Simulation summary

When Au/RuO2(110) (single adatom, bare surface) is calculated with rev-vdW-DF2, the shortest adatom–O bond length at the global-minimum site is 2.26 Å, the height h at the preferred adsorption site, above the top atom of the clean surface is 1.21 Å, the net atomic charge from Bader analysis at the most stable site is 0.09 e and the absolute Hirshfeld spin moment of the adatom at its most stable site is 0.02 Bohr magnetons.